Simulation summary

ZnSnF4 in P-1 / r²SCAN / electric field gradient Vzz at Sn: -19.2 ×10²¹ V/m² / EFG asymmetry parameter η at the Sn site: 0.27
ScHfCo2Al4 in #38 / r²SCAN / K0: 131 GPa
Fr2Na3H5 in #12 / r²SCAN / 1s orbital population per H atom (occupied states): 1.6 / occupied H 1s band centre relative to the VBM: -0.62 eV
C11H17NO6 in P21 / r2SCAN+rVV10 / formation energy per atom: -0.41 eV per atom